DFT results

Q: What does DFT (PBEsol) give for a neutral vacancy on the Zn sublattice (next to 4 Cd, 4 Pt and 4 Zn) in Zn₃CdPt₃Li (No. 115) (periodic cell with 32 atoms)?
A: The DOS near E_F (about ±0.4 eV) is 0.341 states/eV per atom.

Q: What does r2SCAN meta-GGA give for Ni at the Pt position in AuCu3-type Pt₃Y (substitution level 1/24) (remark: doubtful)?
A: The DOS near E_F (about ±0.4 eV) is 0.598 states/eV per atom.

Q: What does DFT (PBE) give for Pb₂SnIn₃Na₂ (No. 47)?
A: The DOS near E_F (about ±0.4 eV) is 0.503 states/eV per atom and the ΔE_mix vs. Pmmm Na₂In₃Pb₃ and Pmmm Na₂In₃Sn₃ is 2.006 meV atom⁻¹.

Task: estimate the DFT (PBE) result for Bi at the Se position (next to 2 Hf and 1 Ta) in a sheet of TaHfSe₄ (dopant: Bi, 6.25%).
Answer: DOS near E_F (about ±0.4 eV) 0.386 states/eV per atom

Q: What does PW91 give for PtLiF₆ (No. 148) (remark: doubtful)?
A: The DOS near E_F (about ±0.4 eV) is 0.609 states/eV per atom.

Task: estimate the rev-vdW-DF2 result for ZrB2 (Cmmm).
Answer: DOS near E_F (about ±0.4 eV) 0.096 states/eV per atom

Task: estimate the DFT-LDA result for S substituting for Sb (next to 6 Au and 3 Ca) in Ca3Au3PSb2 (P-6) (25% S).
Answer: DOS near E_F (about ±0.4 eV) 0.185 states/eV per atom

Task: estimate the DFT (PBEsol) result for a neutral Sn vacancy (site 2 of 2) in SnGe2 (P3m1) (24-atom cell).
Answer: DOS near E_F (about ±0.4 eV) 0.280 states/eV per atom

Q: What does DFT (PBEsol) give for Ga at the Si position (site 4 of 5) in SnSi₅C₄Ge₂ (No. 156) (substitution level 1/15)?
A: The DOS near E_F (about ±0.4 eV) is 0.132 states/eV per atom.

Task: estimate the WC result for Ag₂NiPt₆Fe₃ (No. 12).
Answer: DOS near E_F (about ±0.4 eV) 0.847 states/eV per atom, spin polarization P close to the Fermi level -53.62 % and max. atomic spin moment m_s 3.299 Bohr magnetons

Task: estimate the AM05 result for a neutral C vacancy in Ge3C (R3m) (28-atom cell).
Answer: DOS near E_F (about ±0.4 eV) 0.185 states/eV per atom

Q: What does r2SCAN meta-GGA give for Au at the Tl position (site 2 of 3) in Tl₅Th₃ (No. 63) (substitution level 1/20)?
A: The DOS near E_F (about ±0.4 eV) is 0.564 states/eV per atom.

Task: estimate the r2SCAN meta-GGA result for IrTi₃Si₄ (No. 26).
Answer: DOS near E_F (about ±0.4 eV) 0.520 states/eV per atom

Q: What does revPBE give for In at the Zn position in Zn₂CaSb₂ (No. 164) (substitution level 1/12)?
A: The DOS near E_F (about ±0.4 eV) is 0.131 states/eV per atom.

Task: estimate the PBE+D3(BJ) result for a neutral vacancy on the Nb sublattice in NbTaSSe₃ (No. 156) (periodic cell with 24 atoms).
Answer: DOS near E_F (about ±0.4 eV) 0.580 states/eV per atom

Task: estimate the DFT (PBE) result for VTi₃Si₂Ge₂ (No. 47).
Answer: DOS near E_F (about ±0.4 eV) 0.686 states/eV per atom

Q: What does r2SCAN+rVV10 give for TiWS4 (Cm)?
A: The DOS near E_F (about ±0.4 eV) is 0.280 states/eV per atom.

Q: What does DFT (PBEsol) give for Ta2Si (I4/mcm)?
A: The DOS near E_F (about ±0.4 eV) is 0.600 states/eV per atom.

Task: estimate the DFT-LDA result for WTaSe₄ (No. 187).
Answer: DOS near E_F (about ±0.4 eV) 0.368 states/eV per atom

Q: What does r2SCAN meta-GGA give for Zn at the Al position in AlIn₂AsSb₂ (No. 156) (substitution level 1/4)?
A: The DOS near E_F (about ±0.4 eV) is 0.138 states/eV per atom.

Q: What does DFT (PBE) give for CSi₃ (No. 156)?
A: The DOS near E_F (about ±0.4 eV) is 0.191 states/eV per atom.

Q: What does DFT (PBEsol) give for neutral antisite S on the vanadium sublattice in a sheet of VS₂ (periodic cell with 36 atoms)?
A: The DOS near E_F (about ±0.4 eV) is 0.524 states/eV per atom, the spin polarization P close to the Fermi level is -2.15 %, the total magnetization of the cell is 4.348 Bohr magnetons and the max. atomic spin moment m_s is 0.523 Bohr magnetons.

Q: What does r2SCAN+rVV10 give for a neutral interstitial H atom in Nb₅Te₄ (No. 87) (periodic cell with 27 atoms)?
A: The DOS near E_F (about ±0.4 eV) is 0.561 states/eV per atom.

Task: estimate the DFT (PBE) result for a neutral vacancy on the Au sublattice (site 1 of 4) in AgAu₃ (No. 166) (periodic cell with 32 atoms) (remark: doubtful).
Answer: DOS near E_F (about ±0.4 eV) 0.334 states/eV per atom

Q: What does r2SCAN meta-GGA give for perovskite NiCaH₃ (remark: doubtful)?
A: The DOS near E_F (about ±0.4 eV) is 0.188 states/eV per atom.

Task: estimate the DFT (PBEsol) result for Sn₂GaAu₂Sb (No. 115) (remark: doubtful).
Answer: DOS near E_F (about ±0.4 eV) 0.490 states/eV per atom

Q: What does optB88-vdW give for Fe₃C (No. 62)?
A: The DOS near E_F (about ±0.4 eV) is 0.956 states/eV per atom, the spin polarization P close to the Fermi level is -5.07 % and the max. atomic spin moment m_s is 1.812 Bohr magnetons.

Q: What does SCAN give for a neutral Cu vacancy (next to 12 Cu) in Cu7Ni (Fm-3m) (32-atom cell)?
A: The DOS near E_F (about ±0.4 eV) is 0.366 states/eV per atom.

Task: estimate the DFT (PBEsol) result for Mo₈ZrHf₃ (No. 160).
Answer: DOS near E_F (about ±0.4 eV) 0.596 states/eV per atom

Task: estimate the DFT (PBE) result for a neutral vacancy on the Ni sublattice in Al₂NiCo (No. 123) (periodic cell with 32 atoms).
Answer: DOS near E_F (about ±0.4 eV) 0.462 states/eV per atom, spin polarization P close to the Fermi level 12.94 %, total magnetization of the cell 3.993 Bohr magnetons and max. atomic spin moment m_s 0.557 Bohr magnetons

Q: What does DFT (PBEsol) give for AuPTeI (No. 26)?
A: The DOS near E_F (about ±0.4 eV) is 0.434 states/eV per atom.

Q: What does DFT (PBEsol) give for a neutral vacancy on the Cr sublattice in AlCrMoC (No. 186) (periodic cell with 32 atoms)?
A: The DOS near E_F (about ±0.4 eV) is 0.651 states/eV per atom.